Compound	Case	Method	Remark	Result
(101)-oriented alpha-cristobalite SiO2 with 4.9 Q3 Si-OH surface sites per nm²	band of the skeletal bend at CH bonded to two C and Hf (mixed with the bend of CH bonded to two C and Hf; skeletal bend at Hf bonded to five C and three O; the higher in wavenumber of 2 such; 2 modes per cell) at the reacting site after the step O-Hf(C5H5)(NMe2)(OH)* + H2O → O-Hf(C5H5)(OH)2* + HNMe2 (earlier: HfCp(NMe2)3 binds at O-H and loses NMe2 as HNMe2, then H2O replaces the grafted group's NMe2 with OH, releasing HNMe2), 1.6 nm² supercell	r2SCAN+rVV10	such values missed their lab check in r2SCAN+rVV10; the product may have lower forms	intensity-weighted ⟨ν̃_harm⟩ 861 cm⁻¹
β-Si3N4(0001) covered with OH (6.0 nm⁻²) and NH (6.0 nm⁻²)	band of the O-H stretch of hydrogen-bonded OH bonded to Si (4 modes per cell) at the reacting site before the step O-H* + Hf(NMe2)4 → O-Hf(NMe2)3* + HNMe2, 1.5 nm² supercell	r2SCAN+rVV10	such values missed their lab check in r2SCAN+rVV10	intensity-weighted ⟨ν̃_harm⟩ 3610 cm⁻¹; ω_harm (D in place of H) 2627 cm⁻¹
hydroxylated m-HfO2(-111) (2.3 terminal OH and 2.3 μ-OH per nm²)	band of the bend of OH bonded to two Hf (the higher in wavenumber of 2 such; 2 modes per cell) at the reacting site before the step O-H* + ZrCl4 → O-ZrCl3* + HCl, 1.3 nm² supercell	PBEsol	such values missed their lab check in r2SCAN+rVV10	intensity-weighted ⟨ν̃_harm⟩ 1138 cm⁻¹